Computed values

transition-state theory on r²SCAN+rVV10 run on one CO2 molecule on free-standing pristine hexagonal bilayer SiO2 (remark: not checked against measurements; rough, by a factor of ten or more; no tunnelling) finished: log10(k/s⁻¹) for crossing the permeation barrier, per pore, from the gas at 1 bar and 25 °C = -5.3, log10 of the pre-exponential factor in s⁻¹ for permeation per pore from the gas at 1 bar and 25 °C = 3.5, log10(k/s⁻¹) for crossing the permeation barrier, per pore, from the gas at 1 bar and 400 °C = 0.2, log10 of the pre-exponential factor in s⁻¹ for permeation per pore from the gas at 1 bar and 400 °C = 4.1
LDA run on ZB Al0.75Sc0.25N:Mg (Mg on 6.25% of cation sites, compensating V_N on 2.08% of N sites), zero stress, one Al33Sc12Mg3N47 special quasirandom structure (SQS) (remark: not checked against measurements) finished: a-axis lattice parameter = 4.475 Å